Simulation summary

Task: estimate the DFT-r2SCAN result for a (11-20)-oriented Al4CdSSb4 surface in R3m.
Answer: surface energy 0.58 J/m2

Q: What does DFT-r2SCAN give for the (01-15) surface of In3Te2 in R-3m?
A: The surface energy is 0.12 J/m2.

Task: estimate the DFT-r2SCAN result for the (1 0 1) surface of calcium niobium oxide (CaNb2O6) in P2_1/c.
Answer: surface energy 1.06 J/m2

Task: estimate the r²SCAN+rVV10 result for the (1 0 0) surface of strontium niobium oxide (Sr14Nb6O29) in P1.
Answer: surface energy 1.09 J/m2

Task: estimate the r²SCAN+rVV10 result for a (1 1 0)-oriented full-Heusler AuBiSr2 surface.
Answer: surface energy 0.67 J/m2

Task: estimate the DFT-r2SCAN result for a (1 1 -2)-oriented La2MgO12Sn3Sr2 surface in P1.
Answer: surface energy 1.36 J/m2

Task: estimate the DFT-r2SCAN result for the (01-12) surface of Co-Al compound Co3Al4 in R-3m.
Answer: surface energy 2.07 J/m2

Task: estimate the DFT-PBEsol result for a (0 1 0)-oriented CrB-type BV surface.
Answer: surface energy 4.13 J/m2

Task: estimate the DFT-r2SCAN result for the (0001) surface of Ho5S4 in R-3m.
Answer: surface energy 1.12 J/m2

Q: What does r²SCAN+rVV10 give for a (11-20)-oriented hexagonal BaS3Ti surface in P6_3/mmc?
A: The surface energy is 0.56 J/m2.

Q: What does DFT-PBEsol give for the (12-32) surface of SrSb3O6 in R-3 (remark: perhaps lowered by a distortion)?
A: The surface energy is 0.06 J/m2.

Task: estimate the DFT-r2SCAN result for the (11-1) surface of NaInSi2O6 in C2/c.
Answer: surface energy 0.94 J/m2